DFT results

According to DFT-r2SCAN, CsCl-type TiRu has an absorption of a small sphere in water (400 to 700 nm) of 6.3 μm²/μm³ and an absorption of a small sphere in water (700 to 1350 nm) of 2.7 μm²/μm³.